Computed values

We ran GW (G0W0 from r2SCAN) on RbAuS (space group Cmcm) (on the lattice of KAuS) and found that its calculated electronic band gap is 3.2 eV.
We ran MACE-MPA-0 (machine-learned potential) on Zn$_{2}$AgBa (space group Fm$\bar{3}$m, #225) (remark: doubtful: the cell is unstable against strain in DFT) and found that its C$_{11}$ is 30.20 GPa, its C$_{12}$ is 23.73 GPa and its C$_{44}$ is -36.30 GPa.
We ran PBEsol on Y4InAl2N7 (space group R3m) and found that its C$_{13}$ is 97.84 GPa, its C$_{33}$ is 360.7 GPa, its C$_{44}$ is 93.42 GPa, its ν$_{VRH}$ is 0.294, its longitudinal sound velocity v$_{l}$ (polycrystalline) is 7.128 km/s and its polycrystalline transverse sound velocity is 3.852 km/s.
We ran PBEsol on MgZnSe2 (space group Pmma) and found that its bulk modulus B is 54 GPa.
We ran PET-MAD-S 1.6 (machine-learned potential) on BiMg$_{2}$Ba$_{4}$AsSb$_{2}$ (space group Pm, #6) and found that its V/N is 37 Å3/atom.
When Al$_{3}$PdCa$_{3}$Ge$_{2}$ (space group P$\bar{6}$2m, #189) is calculated with MACE-MPA-0 (machine-learned potential), the lowest optical phonon frequency at Γ (imaginary shown as negative) is 92.06 1/cm.
We ran r2SCAN on SiO2 (space group Pnma) and found that its ΔH$_{f}$ is -2.8 eV/atom. Experimentally, SiO2 (α-quartz, P3121) has a formation enthalpy of -911 kJ/mol (298 K).
When Cs2SeF2BrCl3 (space group Fmm2) is calculated with LDA (remark: doubtful: the cell and its end members may not have kept one structure), the mixing enthalpy with respect to I4/mmm Cs$_{2}$SeF$_{2}$Cl$_{4}$ and I4/mmm Cs$_{2}$SeF$_{2}$Br$_{4}$ is 2.352 meV atom⁻¹.
We ran LDA on Mo$_{2}$TiSe$_{6}$ (space group P3m1, #156) (-1% biaxial strain in the (0001) plane) and found that its V/N is 20 Å3/atom.
We ran HSE06 on In$_{2}$SiO (space group I$\bar{4}$2d, #122) and found that its bulk modulus B is 75 GPa.
When Ir$_{4}$NbMg$_{3}$ (space group P4/mmm, #123) is calculated with HSE06, the calculated electronic band gap is 0.0 eV.
When Hf2NbAg (space group P4/mmm) is calculated with rev-vdW-DF2, the V/N is 19 Å3/atom.